{"compound": "HfTi2", "space_group": "C2/m", "method": "DFT (LDA)", "remark": "doubtful: it includes the strain energy of another functional's geometry", "enthalpy of formation [eV per atom]": 0.07}